CH* on Si-terminated IrSi(011) (axis setting b < a < c) (slab area 1.57 × 10⁻¹⁴ cm² per cell) was studied in rev-vdW-DF2 (remark: the surface itself rearranges), where its eΦ at an adsorbate coverage of 11.4 per nm² equals 4.18 eV, its average Bader charge per adsorbate at a coverage of 11.4 nm⁻² equals -1.11 e, its eΦ at an adsorbate coverage of 12.1 per nm² equals 4.10 eV, its average Bader charge per adsorbate at a coverage of 12.1 nm⁻² equals -1.11 e, its eΦ at an adsorbate coverage of 12.7 per nm² equals 4.02 eV and its average Bader charge per adsorbate at a coverage of 12.7 nm⁻² equals -1.09 e.
Within r²SCAN+rVV10, a single Ag atom on free-standing graphene with a six-atom hole (one ring) (adsorption site, 66-atom periodic sheet) is found to have a vacuum level on the atom's side minus Fermi level of 4.67 eV.
an Mo(100) substrate with a pseudomorphic Nb coating (3-monolayer film) was studied in r²SCAN+rVV10 (remark: the slab's magnetism may be an artefact), where its electron work function equals 4.07 eV, its shortest distance between the first layer and substrate Mo atoms equals 2.79 Å, its Bader charge per atom in the first layer equals 0.36 e, its magnitude of the topmost atomic layer's Hirshfeld magnetic moment per atom (spin only) equals 0.00 μ_B and its top-layer d-band center, ε_d − E_F equals 0.65 eV.
A freestanding 0.67 nm (110) film of tungsten (W) in Im3̄m (3 atomic layers thick, top surface covered by an ordered chlorine overlayer at 7 atoms nm⁻²) was studied in RPBE on rescaled r²SCAN geometries (remark: this method missed its lab check on elements' work functions), where its WF (avg. of top and bottom faces) equals 4.50 eV.
Within rev-vdW-DF2, an adlayer of CO on Ni-terminated δ-Ni2Si(100) (axes b < a < c) (1.05 nm² cell) (remark: at best metastable in rev-vdW-DF2; a forced packing, past saturation) is found to have an eΦ at an adsorbate coverage of 15.3 per nm² of 5.90 eV and an average Bader charge per adsorbate at a coverage of 15.3 nm⁻² of -0.30 e.
Within r²SCAN+rVV10, an Ag(100) substrate with a pseudomorphic Au coating (1 ML film) is found to have an electron work function of 5.05 eV, a shortest distance between the first layer and substrate Ag atoms of 2.87 Å, a Bader charge per atom in the first layer of -0.15 e, a magnitude of the topmost atomic layer's Hirshfeld magnetic moment per atom (spin only) of 0.00 μ_B and a top-layer d-band center, ε_d − E_F of -3.58 eV.
Within rev-vdW-DF2, one Ta atom on free-standing monolayer 1H-TaS2 with one Ta vacancy (where it lands, in a periodic sheet of 47 atoms) is found to have a vacuum level on the atom's side minus Fermi level of 6.11 eV.
An inhibitor layer of tris(dimethylamino)(methyl)silane (bound by SiMe(NMe2)3 → SiC7H20N3* + ½ H2) on pristine Cu(111) (1.48 nm² periodic slab, molecular surface concentration 0.7 nm⁻²) was studied in r²SCAN+rVV10 (remark: this layer may not form), where its workfunction equals 3.60 eV.
Within r²SCAN+rVV10, an Au(111) substrate with a pseudomorphic Co coating (1 ML film) is found to have an electron work function of 4.59 eV, a shortest distance between the first layer and substrate Au atoms of 2.62 Å, a Bader charge per atom in the first layer of 0.22 e, a magnitude of the topmost atomic layer's Hirshfeld magnetic moment per atom (spin only) of 2.03 μ_B and a top-layer d-band center, ε_d − E_F of -1.31 eV.
Within rev-vdW-DF2, an adlayer of Cp on N-terminated ε-TaN(10-11) (slab area 1.96 × 10⁻¹⁴ cm² per cell) is found to have an eΦ at an adsorbate coverage of 2.0 per nm² of 3.39 eV, an average Bader charge per adsorbate at a coverage of 2.0 nm⁻² of -0.76 e, an eΦ at an adsorbate coverage of 2.6 per nm² of 3.28 eV, an average Bader charge per adsorbate at a coverage of 2.6 nm⁻² of -0.61 e, an eΦ at an adsorbate coverage of 3.1 per nm² of 3.16 eV and an average Bader charge per adsorbate at a coverage of 3.1 nm⁻² of -0.52 e.
Within RPBE on rescaled r²SCAN geometries, a suspended 1.02 nm diameter [001]-oriented nanowire of molybdenum disilicide (MoSi₂) in I4/mmm (modeled as a periodic Mo₁₆Si₃₂ cell of 48 atoms) (remark: this method missed its lab check on elements' work functions) is found to have a Φ of 4.21 eV.
A free-standing 0.73 nm thick (111) film of Mo in Im-3m (8 atomic layers, with 5.8 N atoms/nm² adsorbed in an ordered layer on the top face) was studied in DFT-r2SCAN (remark: this method missed its lab check on elements' work functions), where its WF (avg. of top and bottom faces) equals 4.01 eV.
A freestanding 0.76 nm (100) film of metallic rhodium (Rh) in Fm3̄m (4 atomic layers thick, top surface covered by an ordered chlorine overlayer at 6.9 atoms nm⁻²) was studied in DFT-r2SCAN (remark: this method missed its lab check on elements' work functions), where its WF (avg. of top and bottom faces) equals 5.40 eV.
B adlayer on the Co(0001) surface (slab area 0.85 × 10⁻¹⁴ cm² per cell) was studied in rev-vdW-DF2 (remark: the surface itself rearranges), where its eΦ at an adsorbate coverage of 23.5 per nm² equals 5.22 eV and its average Bader charge per adsorbate at a coverage of 23.5 nm⁻² equals -0.10 e.
A freestanding 2.96 nm (110) film of AlIr in Pm3̄m (number of atomic layers N = 14) was studied in PBEsol on rescaled r²SCAN geometries (remark: this method missed its lab check on elements' work functions), where its Φ equals 5.13 eV.
Within rev-vdW-DF2//r²SCAN+rVV10, the clean RuAl(110) surface after uptake of 1.0 I atoms/nm² (periodic surface cell, 1.00 nm² in area) (remark: its electronic state is in doubt; r2SCAN+rVV10 missed its lab check on level shifts; r2SCAN+rVV10's magnetism here may be an artefact) is found to have an electron work function of 4.87 eV and a shift in work function (ΔΦ) caused by the surface modification of -0.06 eV.
the NH(ads) layer on ScSi(010) (Sc/Si-term., c < a < b) (slab area 1.16 × 10⁻¹⁴ cm² per cell) was studied in rev-vdW-DF2, where its eΦ at an adsorbate coverage of 0.9 per nm² equals 2.98 eV, its average Bader charge per adsorbate at a coverage of 0.9 nm⁻² equals -1.40 e, its eΦ at an adsorbate coverage of 3.4 per nm² equals 2.72 eV, its average Bader charge per adsorbate at a coverage of 3.4 nm⁻² equals -1.38 e, its eΦ at an adsorbate coverage of 11.2 per nm² equals 2.31 eV and its average Bader charge per adsorbate at a coverage of 11.2 nm⁻² equals -1.37 e.
one Y atom on free-standing graphene with a Stone-Wales defect (where it lands, in a periodic sheet of 72 atoms) was studied in r²SCAN+rVV10 (remark: the atom heals the defect), where its vacuum level on the atom's side minus Fermi level equals 3.20 eV.
Within RPBE//r²SCAN+rVV10, the surface formed by adsorbing 10.6 I per nm² on clean NiSi(010) (Miller indices in the Pnma cell whose shortest axis is b) (periodic surface cell, 1.13 nm² in area) (remark: a rebuilt layer, which a real surface needn't reach; the starting surface has a lower form) is found to have an electron work function of 4.68 eV and a shift in work function (ΔΦ) caused by the surface modification of 0.13 eV.
Within rev-vdW-DF2, atomic C adlayer on Si-terminated Mo₃Si(110) (slab area 1.35 × 10⁻¹⁴ cm² per cell) (remark: the surface itself rearranges) is found to have an eΦ at an adsorbate coverage of 8.9 per nm² of 4.73 eV, an average Bader charge per adsorbate at a coverage of 8.9 nm⁻² of -1.79 e, an eΦ at an adsorbate coverage of 9.6 per nm² of 4.70 eV, an average Bader charge per adsorbate at a coverage of 9.6 nm⁻² of -1.74 e, an eΦ at an adsorbate coverage of 10.3 per nm² of 4.69 eV and an average Bader charge per adsorbate at a coverage of 10.3 nm⁻² of -1.77 e.
an Al(110) substrate with a pseudomorphic Co coating (2-monolayer film) was studied in r²SCAN+rVV10, where its electron work function equals 3.98 eV, its shortest distance between the first layer and substrate Al atoms equals 2.42 Å, its magnitude of the topmost atomic layer's Hirshfeld magnetic moment per atom (spin only) equals 1.97 μ_B and its top-layer d-band center, ε_d − E_F equals -1.71 eV.
Within r²SCAN+rVV10, one W atom on free-standing nanoporous graphene with a pore made by removing one carbon hexagon, its 6 rim atoms replaced by N (adsorption site, 66-atom periodic sheet) is found to have a vacuum level on the atom's side minus Fermi level of 4.04 eV.
Within rev-vdW-DF2, hydrogen adatom layer on the Al₃Sc(111) surface exposing both aluminum and scandium (slab area 1.16 × 10⁻¹⁴ cm² per cell) is found to have an eΦ at an adsorbate coverage of 0.9 per nm² of 4.40 eV, an average Bader charge per adsorbate at a coverage of 0.9 nm⁻² of -0.86 e, an eΦ at an adsorbate coverage of 3.4 per nm² of 4.31 eV, an average Bader charge per adsorbate at a coverage of 3.4 nm⁻² of -0.85 e, an eΦ at an adsorbate coverage of 6.9 per nm² of 4.21 eV and an average Bader charge per adsorbate at a coverage of 6.9 nm⁻² of -0.83 e.
Within r²SCAN+rVV10, pseudomorphic Ir on Cu(110) (3 monolayers) is found to have an electron work function of 5.42 eV, a shortest distance between the first layer and substrate Cu atoms of 2.59 Å, a Bader charge per atom in the first layer of -0.23 e, a magnitude of the topmost atomic layer's Hirshfeld magnetic moment per atom (spin only) of 0.00 μ_B and a top-layer d-band center, ε_d − E_F of -2.32 eV.
an adlayer of NH2 on Si-terminated C54-TiSi2(111) (1.36 nm² cell) was studied in rev-vdW-DF2, where its eΦ at an adsorbate coverage of 0.7 per nm² equals 4.30 eV and its average Bader charge per adsorbate at a coverage of 0.7 nm⁻² equals -0.73 e.
A freestanding 1.05 nm (110) film of rhodium aluminide (RhAl) in Pm3̄m (5 atomic layers thick, top surface covered by an ordered hydrogen overlayer at 8 atoms nm⁻²) was studied in PBEsol on rescaled r²SCAN geometries (remark: this method missed its lab check on elements' work functions), where its WF (avg. of top and bottom faces) equals 4.91 eV.
Within rev-vdW-DF2//r²SCAN+rVV10, Ru(0001) + 15.9 O/nm² (adsorbed on the bare surface) (periodic surface cell, 0.76 nm² in area) (remark: r2SCAN+rVV10 missed its lab check on level shifts) is found to have an electron work function of 6.47 eV and a shift in work function (ΔΦ) caused by the surface modification of 1.24 eV.
Within r²SCAN+rVV10, pseudomorphic Ir on Nb(110) (1 monolayer) is found to have an electron work function of 4.74 eV, a shortest distance between the first layer and substrate Nb atoms of 2.60 Å, a Bader charge per atom in the first layer of -0.62 e, a magnitude of the topmost atomic layer's Hirshfeld magnetic moment per atom (spin only) of 0.28 μ_B and a top-layer d-band center, ε_d − E_F of -1.77 eV.
Within r²SCAN+rVV10, initially bare Ag(100), after adsorbing 3.0 Cl per nm² (1.33 nm² cell) (remark: this method missed its lab check on level shifts) is found to have an electron work function of 5.20 eV and a shift in work function (ΔΦ) caused by the surface modification of 0.92 eV.
pseudomorphic Pd on TiN(111) with 1 ML O in place of the next N layer (3-monolayer film) was studied in r²SCAN+rVV10 (remark: an idealized termination), where its electron work function equals 4.89 eV, its shortest distance between the first layer and substrate O atoms equals 2.18 Å, its Bader charge per atom in the first layer equals 0.12 e, its magnitude of the topmost atomic layer's Hirshfeld magnetic moment per atom (spin only) equals 0.45 μ_B and its top-layer d-band center, ε_d − E_F equals -1.67 eV.
a layer of adsorbed SiCl on Si-terminated HfSi(210) (lattice parameters b < c < a) (slab area 1.07 × 10⁻¹⁴ cm² per cell) was studied in rev-vdW-DF2 (remark: at best metastable in rev-vdW-DF2; lies above a mixture of thinner and denser layers in rev-vdW-DF2), where its eΦ at an adsorbate coverage of 7.5 per nm² equals 5.33 eV and its average Bader charge per adsorbate at a coverage of 7.5 nm⁻² equals -0.27 e.
Within rev-vdW-DF2, CO adsorbed on Co/Si-terminated CoSi₂(110) (slab area 1.21 × 10⁻¹⁴ cm² per cell) (remark: a forced packing, past saturation) is found to have an eΦ at an adsorbate coverage of 11.5 per nm² of 6.29 eV and an average Bader charge per adsorbate at a coverage of 11.5 nm⁻² of -0.51 e.